Calculated properties

[DFT-PBEsol] clean Si(001)-2×1, band of the Ge-H stretch of GeH bonded to three Si (one mode per cell) at the reacting site after the step AsH3(g) → AsH2* + H* (at the two atoms of one dimer (bare Si and bare Ge)), 2.4 nm² cell (remark: the product may have lower forms): harmonic wavenumber = 2014 cm-1
[r2SCAN+rVV10] α-cristobalite SiO₂(101) with a single-silanol density of 4.9 nm⁻², band of the bend of OH bonded to Si (mixed with the Si-O stretch of OH bonded to Si; the lower in wavenumber of 2 such; 2 modes per cell) at the reacting site before the step O-H* + MoOCl4 → O-MoOCl3* + HCl, A_cell = 1.6 nm² (remark: such values missed their lab check in r2SCAN+rVV10): harmonic wavenumber (intensity-weighted mean) = 904 cm-1, harmonic wavenumber with D in place of H = 660 cm-1